Mg3Y3PdGa2 [P31m], neutral Y vacancy, 27-atom supercell; DFT-LDA; density of states within about 0.4 eV of the Fermi level: 0.790 states/eV per atom
CaZrAsPO8 [Cm]; BEEF-vdW; mean electron effective mass: 1.23 electron masses
Ti2Ru3Ga [P-3m1], (10-10)-oriented surface, 7.4 Å thin film; HSE06 hybrid DFT; work function: 4.04 eV
GdPd2In [Fm-3m], (110) surface, 7.1 Å film; HSE06 hybrid DFT; density of states within about 0.2 eV of the Fermi level: 0.477 states/eV per atom; spin polarisation near the Fermi level: -10.63 %; largest spin moment on one atom: 7.154 μB
In2Ga2ZnCuO8 [Pm]; DFT-LDA; net magnetic moment: 0.07 μB per atom
TaNi6Al [P4/mmm]; EAM (force field); volume: 12.0 Å³ per atom
CaYIr [F-43m], (110) surface, 16.6 Å film; optB86b-vdW (remark: doubtful: it includes the strain energy of another functional's geometry); surface energy: 1.08 J/m²
Ca3InGa [Cmcm], (001)-oriented surface, 10.5 Å thin film; r²SCAN+D4; work function: 3.09 eV
TiFeAs [P-62m]; DFT (PBEsol); volume: 13.1 Å³ per atom
KB6 [Pm-3m], Se substituting for B, 1 in 24; r2SCAN meta-GGA; substitution energy: -0.09 eV
CsCdInP2 [C2/m], (100) surface, 20.5 Å film; MACE-MPA-0+D3(BJ) (machine-learned potential); surface energy: 0.45 J/m²
VNbO4 [P-421m]; PET-OMat-S (machine-learned potential); volume: 11.6 Å³ per atom
ZrP2O6F2 [P-3m1]; vdW-DF2 (remark: doubtful: it relaxed to a cell whose proportions differ from the given one's by over 8%); hole mass (harmonic mean over directions): 2.132 m_e
Hf3ZrMo2Ge4 [Amm2]; PET-OMat-S (machine-learned potential); shear modulus (Hill average): 94.08 GPa; Young's modulus (Hill average): 234.4 GPa; highest zone-centre vibration of the computed cell: 281.4 cm⁻¹; energy of mixing from Hf2MoGe2 and Zr2MoGe2 in the P4/mbm structure: 1.097 meV/atom; Poisson's ratio (Hill average): 0.246; longitudinal speed of sound in a polycrystal: 5.176 km/s
RuPtP [F-43m]; PET-MAD-S 1.6 (machine-learned potential); lowest optical phonon at the zone centre (negative if imaginary): 211.9 cm⁻¹
KInBr3 [P-3], Sr substituting for K (9-fold site), 1 in 8; r2SCAN meta-GGA; net spin moment of the cell: 1 μB; largest spin moment on one atom: 0.210 μB